First-principles data

## fragmentation of surface-bound Ir(CH2CHCH2)3 into surface-bound Ir(CH2CHCH2)2 and CH2CHCH2 on the (111) face of iridium initially covered by 1.9 CH2CHCH2/nm², A = 1.61 nm²
optB88-vdW//rev-vdW-DF2 results
remark: the same calculation in rev-vdW-DF2 missed its lab check on clean surfaces' barriers; it binds differently on the clean surface; the clean surface's value is doubtful
TS energy shift, covered minus clean surface, gas-referenced: 0.56 eV

## bare AlN(10-10), N atom (in C5H16NSi2; bonded to H and 2 Si, and to Al of the surface) of reacted SiMe3(NHSiMe3) (split into C5H16NSi2 (on Al and N) and CH3 (on Al)), coverage 0.59 per nm²
r²SCAN ΔSCF on r²SCAN+rVV10 geometries results
remark: its lab check passed, but had no case like this; other products may be lower
N 1s binding energy (referenced to the vacuum level of the adsorbate-free surface, calibrated to one measured line): 403.98 eV
XPS chemical shift of N 1s from the substrate component: 2.87 eV
initial-state contribution to the substrate-referenced nitrogen 1s binding-energy shift: 2.20 eV
ΔBE_final(N 1s) vs. substrate peak: 0.67 eV

## gaseous RuO(CH3CH(CH3)O)F3
ωB97M-V//ωB97X-D3(BJ) results
ground-state multiplicity: 1

## F-covered α-quartz SiO2(0001) (9.7 F nm⁻²) with 4.2 HF nm⁻² adsorbed, cell area 1.44 nm²
r²SCAN+rVV10 results
remark: a rebuilt layer, which a real surface needn't reach
E_VBM − E_vac for the upper half of the slab: -9.45 eV
E_CBM − E_vac for the slab's top half: -2.14 eV

## reaction Hf(HN(CH3)2)(N(CH3)2)2Cp(NH)* → Hf(N(CH3)2)2Cp(NH)* + HN(CH3)2* on Hf/N-terminated HfN(100)
optB88-vdW//rev-vdW-DF2 results
remark: the same calculation in rev-vdW-DF2 missed its lab check; the barrier may be far too high, as the path may not begin at the reactant's lowest pose; no saddle, as the path falls straight to the products
activation energy along the proposed path, from the adsorbed reactant: 0.78 eV

## β-ZrF4(-111) slab, ligand transfer F* + GaCl3 → Cl* + GaFCl2, which hands Cl to a top Zr atom (originally bonded to 6 F), cell area 1.80 nm²
HSE06-D3(BJ)//r²SCAN+rVV10 results
remark: r2SCAN+rVV10 missed its lab check on barriers; a higher saddle may lie on the way; a lower path may exist; the barrier may be largely the molecule's release from another site
E(TS) − E(adsorbed state): 0.72 eV
energy of the TS referenced to the separated reactants: -0.41 eV
reverse activation barrier relative to the adsorbed products: 0.11 eV
max_(i<j) (Ej − Ei) along the reaction path, including desorption: 1.75 eV

## aqueous-phase deprotonation step [MoO2(C2HO4)2(H2O)] → [MoO2(C2H2O4)(C2O4)(OH)]⁻ + H⁺, ligand, in any protonation state: oxalate
r²SCAN-D4/SMD//B3LYP-D4 with no outer waters and a literature proton hydration energy results
remark: the same calculation in ωB97M-V/SMD missed its lab check; the method's mean absolute error on like measurements is 4.0 log units
−log₁₀ Ka (T = 25 °C): -7.2

## amorphous gallium zinc oxide with an atomic Ga:Zn ratio of 1:5, Zn atom (with a share of the trapped electrons; neighbours O at 1.94, 2.05 and 2.06 Å; nearest metal Zn at 2.52 Å; 2.62 Å from the defect) at interstitial H (charge -1; as a hydroxyl; nearest metals Ga at 2.2 Å, Ga at 2.5 Å, Zn at 2.6 Å, Zn at 2.6 Å and Zn at 2.9 Å)
HSE06 on r²SCAN geometries results
remark: such values missed their lab check; a learned potential made the glass; it may ionize in a larger cell; metals trap two of the electrons, and in HSE06 such forms are almost never as stable as charge +1
⁶⁷Zn NQCC (C_Q): -14.1 MHz
quadrupole asymmetry parameter η: 0.52

## an extra Rh atom in amorphous GeSe2, charge -1, Fermi level at mid-gap, mean over cells' lowest sites
DD-PBE0 on r²SCAN geometries results
remark: not checked against measurements; a learned potential made the glass; the guest binds to a flaw of the glass in some cells
insertion energy relative to an isolated Rh atom: -5.57 eV

## diamond cubic Si (Fd-3m), Au on Si's site next to Ga on Si's site, net spin 2 μB at charge 0 and 1 μB at charge -1
DD-r²SCAN results
remark: the spin is unsure; such values missed their lab check
photon energy of vertical emission on electron capture at charge 0, if radiative: 0.34 eV
vertical excitation energy from the defect level to the CBM, initial charge state -1: 0.62 eV
photon energy of vertical emission on hole capture at charge -1, if radiative: 0.53 eV
vertical absorption energy for exciting a valence band electron to the defect at charge 0: 0.81 eV

## reaction Al(N(CH3)2)3Cl* → Al(N(CH3)2)3* + Cl* on Al/Cu-terminated θ-CuAl2(101)
optB88-vdW//rev-vdW-DF2 results
remark: the same calculation in rev-vdW-DF2 missed its lab check; the surface itself rearranges
Ea from the adsorbed reactant: 0.81 eV

## hydroxylated monoclinic ZrO2 (001) facet with 7.5 μ-OH groups per nm², N atom (in C12H29N3Ta; bonded to C and Ta) of the adsorbed product of the step O-H* + Ta(NtBu)(NEt2)3 → O-Ta(NtBu)(NEt2)2* + HNEt2, coverage 0.93 × 10¹⁴ cm⁻²
r²SCAN ΔSCF on r²SCAN+rVV10 geometries results
remark: its lab check passed, but had no case like this; the product may have lower forms
N 1s binding energy (referenced to the vacuum level of the adsorbate-free surface, calibrated to one measured line): 401.27 eV

## amorphous Ga-Zn oxide (Ga:Zn = 1:1), O atom (bonded to 1 Ga and 2 Zn at 1.80 to 1.96 Å) (the higher in coupling of 2 such), defect-free, quenched sample 7
r²SCAN with semicore states results
remark: such values missed their lab check; a learned potential made the glass
¹⁷O quadrupolar coupling constant C_Q: 5.68 MHz

## the transition state of the gas-phase abstraction SiH(N(CH3)2)3 + NH2 → Si(N(CH3)2)3 + NH3, doublet path
ωB97X-D3(BJ) results
imag. freq. (abs. value): 964 cm-1
net Hirshfeld charge on the first reactant moiety: 0.11 e
net spin population on the first reactant fragment: 0.38

## added chlorine atom in amorphous W4N, in one cell, highest saddle point of the easiest endless diffusion path, with W neighbours at 2.25, 2.28, 2.40 and 2.47 Å, ZPE neglected
RPBE on rescaled r²SCAN geometries results
remark: not checked against measurements; a most stable site has a host atom moved to another place, and a lower one may have been missed; for H in metallic glasses such barriers are mostly above the measured ones; a learned potential made the glass
Ea,diff: 3.23 eV

## rearranged clean β-Si3N4(0001) + 2.7 adsorbed HF per nm², reaction HF(g) → HF(surface, split or whole), cell area 1.50 nm²
r²SCAN+rVV10 results
remark: not checked against measurements; a rebuilt layer, which a real surface needn't reach; its edge-sharing tetrahedra may be unusually reactive
average ΔE of reaction over the coverage range from zero to the present coverage: -4.17 eV
average reaction energy from 1.3 per nm² to this coverage: -4.01 eV